{"formula": "Ag2TcBr6", "case": "Zn substituting for Ag in a sheet, 1 in 8", "xc": "MS-B86bl", "remark": "doubtful: it includes the strain energy of another functional's geometry", "substitution energy [eV]": -1.29}
{"formula": "Y6Sb5Se", "sg": "C2/m, #12", "case": "As at the Sb position (site 2 of 3), 1 out of 15", "xc": "SOGGA11", "remark": "doubtful: it includes the strain energy of another functional's geometry", "substitution energy [eV]": -0.77}
{"formula": "MoSi2C3", "sg": "P63mc, #186", "case": "N at the C position (next to 3 Mo and 1 Si), 1 out of 24", "xc": "MACE-MPA-0 (machine-learned potential)", "substitution energy [eV]": -1.61}
{"formula": "Zr2TiGeO8", "sg": "C222, #21", "case": "Hf at the Ti position, 1 out of 4", "xc": "r²SCAN", "remark": "doubtful", "substitution energy [eV]": -1.35}
{"formula": "LaRuSi2", "sg": "P21/m", "case": "Pd substituting for Ru, 1 in 8", "xc": "GGA-PBEsol", "substitution energy [eV]": -0.12}
{"formula": "Nb-W compound NbW2", "sg": "Fd-3m, #227", "case": "Y at the Nb position, 1 out of 8", "xc": "PET-OMat-S (machine-learned potential)", "substitution energy [eV]": -0.13}
{"formula": "Mg-Ti-Zn compound MgTiZn6", "sg": "P4/mmm, #123", "case": "Ca at the Mg position, 1 out of 4", "xc": "vdW-DF2", "remark": "doubtful: it includes the strain energy of another functional's geometry", "substitution energy [eV]": -0.46}
{"formula": "In5Al3Sb8", "sg": "Amm2", "case": "Sn substituting for Sb (site 4 of 6), 1 in 16", "xc": "optB86b-vdW", "remark": "doubtful: it includes the strain energy of another functional's geometry", "substitution energy [eV]": 0.71}
{"formula": "cesium scandium sulfide CsScS2", "sg": "R3m, #160", "case": "N at the S position (site 2 of 2), 1 out of 14", "xc": "r²SCAN+rVV10", "substitution energy [eV]": 3.81}
{"formula": "Sc3As2Se", "sg": "C2/m, #12", "case": "Ge at the As position, 1 out of 10", "xc": "GGA-PBEsol", "substitution energy [eV]": 1.13}
{"formula": "Mg-Nb-Ga compound MgNbGa2", "sg": "P4/mmm, #123", "case": "Cd at the Mg position, 1 out of 8", "xc": "r²SCAN", "substitution energy [eV]": 0.58}
{"formula": "lanthanum zirconium chromium nitride LaZr2CrN4", "sg": "P21/m, #11", "case": "P at the N position (next to 1 Cr), 1 out of 16", "xc": "SevenNet-l3i5 (machine-learned potential)", "substitution energy [eV]": 1.59}